Calculated properties

* Ga2Sr3Se6 [C2/c]: r²SCAN+rVV10 with independent particles and HSE06's gap, where absorption reaches 1 per μm photon energy at which absorption reaches 1 per μm 3.20 eV
* AsPS3 [P1]: r²SCAN+D4 static permittivity 7.9